Computed values

When VSn3SSe7 (Cm) is calculated with HSE06+D3(BJ), the net magnetic moment is 0.09 μB per atom.
When a (110)-oriented surface of Heusler MnRu2Ga (4.2 Å film) is calculated with DFT-r2SCAN (remark: not the ground state; doubtful), the net magnetic moment is 0.42 μB per atom.
When a (110)-oriented surface of Rh8Co (I4/mmm) (11.3 Å film) is calculated with DFT-r2SCAN (remark: not the ground state), the net magnetic moment is 0.62 μB per atom.
We ran DFT (LDA) on a (110)-oriented surface of VSnS4 (Imma) (9.8 Å film) (remark: doubtful) and found that its net magnetic moment is 0.12 μB per atom.